DFT results

B-beta CsI₃Sn, (001) facet, terminated by half a plane of SnI₂, with CsI beneath; r2SCAN+rVV10; surface energy 0.22 J/m2
hexagonal MgNi₆Si₆ in P6/mmm, (10-11) facet, terminated by half a plane of Mg, with Si beneath; r2SCAN meta-GGA; surface energy 1.42 J/m2
CuInCr4S8 in F-43m, (110) surface, ending in S over CrS and CuInCr2S4; r2SCAN meta-GGA; surface energy 0.85 J/m2
CuIr2O6 in P42/mnm, (101) surface, ending in half a plane of Cu over O; r2SCAN meta-GGA; surface energy 1.58 J/m2
orthorhombic GaGd in Cmcm, (110) facet, Gd-terminated, with Ga beneath; r2SCAN meta-GGA; surface energy 1.36 J/m2
CeZnIn in P63/mmc, (10-10) surface, ending in ZnIn over 2 Ce; r2SCAN meta-GGA; surface energy 1.37 J/m2
orthorhombic B₂Mn₃O₆ in Pnnm, (010) facet, O-terminated, with B, 2 O and 3 Mn beneath; r2SCAN+U; surface energy 1.10 J/m2
Cu-MOF-74 (C₈H₂Cu₂O₆), (02-21) facet, O-terminated, with 2 O (out of HCO₂), HC (out of HCO₂) and Cu beneath; r2SCAN+rVV10; surface energy 0.31 J/m2
tetragonal B₂CrMo₂ in P4/mbm, (100) facet, terminated by half a plane of Cr, with B beneath; r2SCAN meta-GGA; surface energy 3.23 J/m2
rhombohedral Bi₂S₂Se in R-3m, (0001) facet, S-terminated, with Bi beneath; r2SCAN+rVV10; surface energy 0.14 J/m2
CeZn3 in Pnma, (100) surface, ending in Zn over Zn and CeZn; r2SCAN meta-GGA; surface energy 1.16 J/m2
Mo9Se11 in P63/m, (10-11) surface, ending in Se (out of MoSe) over Se, Mo (out of MoSe) and 2 Se; r2SCAN meta-GGA; surface energy 0.33 J/m2
Fe3Pd4 in C2/m, (31-1) surface, ending in Fe3Pd4 over Fe3Pd4; r2SCAN meta-GGA; surface energy 1.65 J/m2
SnPO3F in P21/c, (10-2) surface, ending in F (out of OF) over O (out of OF) and O; r2SCAN+rVV10; surface energy 0.37 J/m2
orthorhombic AlCTi₃ in Cmcm, (010) facet, terminated by half a plane of Al, with 2 Ti beneath; r2SCAN meta-GGA; surface energy 2.11 J/m2
monoclinic HgMg₂Te₃ in Cc, (010) facet, MgHgTe₂-terminated, with Mg₂Te₂ beneath; r2SCAN+rVV10; surface energy 0.36 J/m2
orthorhombic BaS₂SeTi in C222₁, (130) facet, terminated by Se (out of SeS), with S (out of SeS) and Ba₂Ti₂S₂ beneath; r2SCAN meta-GGA; surface energy 0.44 J/m2
orthorhombic LaZn₂ in Imma, (011) facet, La-terminated, with Zn beneath; r2SCAN meta-GGA; surface energy 0.78 J/m2
triclinic Ho₂O₁₄S₂Te₂Zn in P-1, (010) facet, O-terminated, with O and OTe beneath; r2SCAN meta-GGA; surface energy 0.37 J/m2
monoclinic BaRh₂Si₂ in P2₁/c, (001) facet, Si-terminated, with Rh and Si beneath; r2SCAN meta-GGA; surface energy 1.37 J/m2
cubic Laves phase Ir₂Sr, (100) facet, terminated by half a plane of Ir, with Sr beneath; r2SCAN meta-GGA; surface energy 1.42 J/m2
TmNi2Al3 in P6/mmm, (10-10) surface, ending in half a plane of Al over Ni; r2SCAN meta-GGA; surface energy 1.82 J/m2
marokite (CaMn₂O₄), (010) facet, terminated by 2 O, with 2 Mn beneath; r2SCAN+U; surface energy 1.88 J/m2
rhombohedral C₄CaO₁₂Zn₃ in R32, (01-12) facet, O-terminated, with O, ZnC, O and O beneath; r2SCAN meta-GGA; surface energy 0.62 J/m2
monoclinic Mg₂O₈Ti₃ in C2/m, (31-1) facet, O-terminated, with O and TiO beneath; r2SCAN meta-GGA; surface energy 0.82 J/m2
half-Heusler AuErSn in F-43m, (100) facet, terminated by half a plane of Au, with ErSn beneath; r2SCAN meta-GGA; surface energy 1.27 J/m2
orthorhombic CuK₂NbS₄ in Fddd, (011) facet, K-terminated, with S beneath; r2SCAN+rVV10; surface energy 0.25 J/m2
La2AuSn2 in C2/m, (001) surface, ending in La over Sn; r2SCAN meta-GGA; surface energy 0.80 J/m2
tetragonal Au₂EuSi₂ in I4/mmm, (103) facet, Au-terminated, with Si beneath; r2SCAN meta-GGA; surface energy 0.86 J/m2
orthorhombic InO₄W in Cmmm, (111) facet, O-terminated, with O and InW beneath; r2SCAN+U; surface energy 1.27 J/m2
hexagonal Ga₃Ge₂RhSc₃ in P-62m, (10-10) facet, Sc-terminated, with Ge beneath; r2SCAN meta-GGA; surface energy 1.19 J/m2
monoclinic MnO₈Ta₂Zn₂ in C2/c, (010) facet, terminated by 4 O, with 2 O beneath; r2SCAN+U; surface energy 1.14 J/m2